First-principles data

We ran r2SCAN with a full core hole on an O atom (neighbours Ga at 1.89 Å (which has 4 O), Zn at 2.00 Å (4 O), In at 2.15 Å (5 O), Zn at 2.16 Å (3 O); 2.4 Å from the defect) at an O vacancy (charge 0; the missing O was bonded to 1 Ga and 3 Zn; nearest metals Zn at 1.5 Å, Ga at 2.2 Å, Zn at 2.4 Å, Zn at 2.6 Å and Ga at 3.1 Å) in In-Ga-Zn oxide (amorphous, 1:3:6 metal atomic ratio) (1 eV broadening, energy scale calibrated to ZnO's measured peak) (remark: such values missed their lab check; a learned potential made the glass; it may ionize in a larger cell) and found that its O K-edge onset energy (σ = 0.25 Mb) is 531.50 eV, its intensity-weighted mean energy of the O K-edge absorption (528–548 eV) is 538.51 eV, its O K-edge NEXAFS peak position (1st of 2) is 534.2 eV and its O K-edge absorption peak energy (2nd of 2 peaks) is 542.3 eV.
We ran HSE06-D3(BJ)//r2SCAN+rVV10 on the etch step (*C)Si(OH)3 + H2O(g) + H2O(g) → *CH + H2O(g) + Si(OH)4(g) (H2O breaking the last Si-C back bond, with a second H2O as the proton's relay; once the site has reacted with 2 H2O) on 4H-SiC(0001) slab whose top-layer Si atoms are each capped with a single H (0.98 nm² cell) (remark: r2SCAN+rVV10 missed its lab check on barriers; may include the relief of strain in an etched pit; on the hexagonally stacked one of this polytype's two terraces; other bonds change too) and found that its reverse barrier from the adsorbed products is 5.06 eV.
When a short-circuited VN(001)/KNbO3(001)/VN(001) heterostructure with KNbO3 in the tetragonal P4mm phase (17 cation planes thick, ending in KO, rock-salt VN strained to fit the film, started as one domain, polarity named as it started) is calculated with PBEsol on r2SCAN+rVV10 geometries (remark: not checked against measurements; the film split into two opposed domains, so its polarization and field are only means; carriers spilled into the film in r2SCAN+rVV10, so barriers and fields reflect a pinned band edge, not the interface; rough, as the potential in the film isn't linear), the E_⊥ in the film (normal to the film plane, negative if opposing P) is -0.1 MV/cm.
We ran DFT-r2SCAN on polar orthorhombic ZrO2 (space group Pca2_1) with 3.12% of the cations replaced by Sr and 3.12% by W (stress-free, one quasi-random Zr30SrWO64 cell, uniform polarization reversal through the tetragonal structure) (remark: the same calculation in r2SCAN+rVV10 missed its lab check; real films switch at far lower fields) and found that its intrinsic E_c from the steepest slope of the path (forward) is 8.2 MV/cm and its homogeneous-switching coercive field from the path's steepest slope, backward is 7.8 MV/cm.
When a Cl atom (bonded to Al; one of 3 alike) of intact adsorbed AlCl3 on OH/H-terminated Si0.5Ge0.5(100) (OH on Si and H on Ge of each dimer, alternating sides along the row) (coverage 0.82 per nm²) is calculated with HSE06 ΔSCF on r2SCAN+rVV10 geometries (remark: not checked against measurements; one random arrangement of the alloy), the Cl 2p3/2 core-level shift (CLS) from the line of Cl bound to Al in gas-phase AlCl3 is -2.61 eV.
When the reaction As4(g) → As4* (adsorption of a growth species) on bare GaSb(110) (1.58 nm² cell) is calculated with ωB97M-V//r2SCAN+rVV10 (remark: not checked against measurements), the energy change on adsorption ΔE is -0.68 eV.
We ran r2SCAN on r2SCAN+rVV10 geometries on an N atom (in C6H14N; bonded to 2 C, and to 2 Cu of the surface) of the adsorbed product of the step SiH3(NiPr2) → SiH3* + NiPr2* on adsorbate-free Cu(111) (coverage 1.14 per nm²) (remark: the product may have lower forms) and found that its ground-state Bader charge of N is -1.08 e, its Q_Bader of N (final state, incl. core-hole charge) is -1.13 e and its ΔN_Bader of the adsorbate (core-hole state minus ground state, overestimates charge transfer) is 0.67.
When F on O's site next to La on Hf's site in HfZrO4 (Pc) (polar orthorhombic phase, Hf and Zr in alternate (001) planes, charge 0, on the O site with 2 Hf at 2.04 to 2.13 Å and 1 Zr at 2.17 Å) is calculated with DFT-r2SCAN (remark: such values missed their lab check), the initial-state shift in O 1s core-electron binding energy (ΔCEBE) from its perfect-crystal value, for a single atom 2.2 Å from the defect center is -0.21 eV, the initial-state shift in O 1s core-electron binding energy (ΔCEBE) from its perfect-crystal value, for a single atom 2.3 Å from the defect center is -0.27 eV, the initial-state shift in O 1s core-electron binding energy (ΔCEBE) from its perfect-crystal value, for a single atom 2.5 Å from the defect center is -0.19 eV, the initial-state shift in O 1s core-electron binding energy (ΔCEBE) from its perfect-crystal value, for a single atom 2.7 Å from the defect center is -0.21 eV, the initial-state shift in O 1s core-electron binding energy (ΔCEBE) from its perfect-crystal value, for a single atom 2.9 Å from the defect center is 0.03 eV and the initial-state shift in O 1s core-electron binding energy (ΔCEBE) from its perfect-crystal value, for a single atom 3.2 Å from the defect center is 0.00 eV.
When inward diffusion of F at the Al-terminated θ-CuAl2(001) surface (the most weakly bound atom of an adsorbed layer of 5.5 F atoms/nm² (4 per cell), with the others left on the surface, from its most stable site on the surface to that up to 2.15 Å deep) is calculated with RPBE + harmonic transition-state theory on rescaled rev-vdW-DF2 geometries and vibrations (remark: not checked against measurements; the saddle leads to a state with another adatom moved), the log₁₀[k(200 °C)/s⁻¹] is -8.1, the log₁₀[k(300 °C)/s⁻¹] is -4.5 and the log₁₀[k(400 °C)/s⁻¹] is -2.0.
When Ga substituting for Hf near the a-HfO2/a-InGaZn4O7 interface (1.2 Å into the amorphous HfO2 from interface 2, at a site bonded to 6 O) is calculated with DFT-r2SCAN (remark: one site in one model; a metastable level in HSE06; not converged with the cell's size; the same calculation in HSE06 missed its lab check), the thermodynamic charge-state transition energy (0/-1) measured from the valence band top of amorphous InGaZn4O7 is 0.28 eV.
When cobalt incorporated on the titanium sublattice in anatase TiO2 (charge -1, spin 2, about Cs symmetry, nucleus: Ti with 6 O at 1.92 to 1.99 Å, 3.7 Å from the atom with the most spin) is calculated with PBEsol on HSE06 geometries, the local spin population from Voronoi analysis is 0.033 electrons.
We ran transition-state theory on HSE06-D3(BJ)//r2SCAN+rVV10 on the etch step F2(g) → F (on a further Si) + F (on the site's neighbour Si), with the surface's Si-Si parted (the first reaction of F2 near the Si-Si chain bond of (*Si)(*SiF)2SiF) on Si(110) with a single fluorine atom chemisorbed on each first-layer silicon atom (1.25 nm² cell) (remark: r2SCAN+rVV10 missed its lab check on barriers; a lower path may exist; another bond may react more easily) and found that its log10 of the reaction rate per free site in s⁻¹ from the gas phase at 1 Torr and 25 °C is -1.3, its log10 of the reaction rate per free site in s⁻¹ from the gas phase at 1 Torr and 250 °C is 0.8 and its log10 of the reaction rate per free site in s⁻¹ from the gas phase at 1 Torr and 600 °C is 2.2.
We ran DFT-HSE06 on F on O's site next to interstitial H in HfSiO4 (I41/amd) (charge +1, spin 1/2, about C1 symmetry, nucleus: O with 1 Si at 1.60 Å and 2 Hf at 2.20 to 2.24 Å, 2.61 Å from the atom with the most spin) (remark: this charge is never the stable one) and found that its a_iso(¹⁷O) is -8.01 MHz, its A_dip(¹⁷O) (A∥ = A_iso + 2A_dip) is -3.82 MHz, its ¹⁷O nuclear quadrupole coupling e²Qq/h is 3.42 MHz, its η_EFG is 0.89, its local spin population from Voronoi analysis is 0.020 electrons and its net s-electron spin within the atom's projector augmented-wave sphere is 0.001 electrons.
We ran transition-state theory with Eckart tunneling on ωB97M-V//ωB97X-D3(BJ) on the gas-phase formation of SiHI2SiCl3 and H2 from SiH2I2 and SiHCl3 by silylation (remark: not checked against measurements) and found that its base-10 logarithm of the limiting high-pressure rate constant k_∞ in cm³ molecule⁻¹ s⁻¹ at 100 °C is -53.2, its base-10 logarithm of the limiting high-pressure rate constant k_∞ in cm³ molecule⁻¹ s⁻¹ at 200 °C is -45.1, its base-10 logarithm of the limiting high-pressure rate constant k_∞ in cm³ molecule⁻¹ s⁻¹ at 300 °C is -39.8 and its base-10 logarithm of the limiting high-pressure rate constant k_∞ in cm³ molecule⁻¹ s⁻¹ at 400 °C is -36.1.
When Cd on Ga's site next to Ge on Ga's site in wurtzite GaN (P63mc) (charge +1, spin 1/2, about C1 symmetry, nucleus: Ga with 4 N at 1.93 to 1.95 Å, 1.95 Å from the atom with the most spin, the higher in isotropic coupling's size of 2 such) is calculated with PBEsol on HSE06 geometries (remark: the isotropic part lacks core polarization), the A_iso(⁶⁹Ga) is -43.6 MHz and the Ga-69 dipolar hyperfine constant A_dip (A∥ = A_iso + 2A_dip) is 1.86 MHz.
When the reaction P=O + H2 → P(H)-OH of one molecule with one P=O bond in phosphosilicate glass (P/Si molar ratio 0.125, simulated as Si32P4O74) (at one 1.45 Å bond picked as typical, with the attacked P bonded to O at 1.45, O at 1.57, O at 1.57 and O at 1.58 Å, and the double bond's O to 1 P) is calculated with r2SCAN+rVV10 (remark: barely checked against measurements; the glass is a bond-switching model; probably about 0.2 eV too low, to judge by coupled cluster on molecules), the ΔE‡ (relative to the separated gas molecule and glass) is 2.24 eV and the ΔE‡ relative to the molecule's lowest minimum beside the bond is 2.35 eV.